Computed values

Formula & Case & Theory & Remark & Reverse E$_a$ relative to isolated adsorbed products [eV] \\
\hline
NH$_2$* → NH* + H* on Mo(110) at a NH precoverage of 12.5 nm⁻² & A = 1.12 nm² & rev-vdW-DF2 & this method missed its lab check on clean surfaces' barriers; the layer rearranges into a higher form than its reference, and a lower one may exist; the barrier may be too high, as the path starts above the reactants' lowest state & 1.39 \\
surface reaction N$_2$H$_4$(ads) + Cl(ads) → NH$_2$NH(ads) + HCl(ads) on Rh(111) bearing 4.0 preadsorbed Cl per nm² & A = 1.01 nm² & RPBE//rev-vdW-DF2 & an adsorbed state may be short-lived & 0.23 \\